Calculated properties

ZrPd2Au (space group I4/mmm), at 10 GPa by HSE (remark: without LO-TO splitting) => top zone-centre optical mode 197 1/cm
Cs2PbCl2At2 (space group I4/mmm, tetragonal), under 1.5 GPa by GGA-PBEsol (remark: without LO-TO splitting) => top zone-centre optical mode 174 1/cm
Nb5Mo (space group Cmmm, orthorhombic) by r²SCAN (remark: without LO-TO splitting) => top zone-centre optical mode 234 1/cm
ordered Hf0.5Ti0.5O2 (space group I4_1md, tetragonal), +3.6% uniaxial deformation along [001], cell otherwise fixed by HSE (remark: without LO-TO splitting) => top zone-centre optical mode 789 1/cm
ZnSiAs2 (space group R3m, rhombohedral), +1% (11-20) biaxial strain by GGA-PBEsol (remark: without LO-TO splitting) => top zone-centre optical mode 419 1/cm
ZrPtCuAl (space group F-43m, cubic) by r²SCAN (remark: without LO-TO splitting) => top zone-centre optical mode 253 1/cm
wurtzite MgSe (space group P6_3mc, hexagonal), +2.4% (10-10) biaxial strain by r²SCAN (remark: without LO-TO splitting) => top zone-centre optical mode 294 1/cm
HfSiP2 (space group Pm) by GGA-PBEsol (remark: without LO-TO splitting) => top zone-centre optical mode 506 1/cm
KAs4O6Cl (space group P6/mmm) by GGA-PBEsol (remark: without LO-TO splitting) => top zone-centre optical mode 795 1/cm
CaNi3B (space group P4mm), on the lattice of CaPt3B by HSE (remark: doubtful: a control may not isolate what it is meant to, or may not be quite as described; without LO-TO splitting) => top zone-centre optical mode 419 1/cm
Sc2MnIr2Sn (space group P-3m1, trigonal) by r²SCAN (remark: without LO-TO splitting) => top zone-centre optical mode 270 1/cm
ScAuAg2 (space group I4/mmm, tetragonal) by GGA-PBEsol (remark: without LO-TO splitting) => top zone-centre optical mode 217 1/cm
Zr4CuZn (space group P4/mmm, tetragonal), cell parameters taken from Ti4CuZn by HSE (remark: without LO-TO splitting) => top zone-centre optical mode 273 1/cm
InBiO4 (space group Cmmm), -0.75% biaxial strain in the (001) plane by r²SCAN (remark: without LO-TO splitting) => top zone-centre optical mode 690 1/cm
AuPt2Zn (space group P4/mmm, tetragonal) by HSE (remark: without LO-TO splitting) => top zone-centre optical mode 180 1/cm
Zn3Hg2Te5 (space group R3m), on the lattice of Cd3Hg2Te5 by GGA-PBEsol (remark: without LO-TO splitting) => top zone-centre optical mode 162 1/cm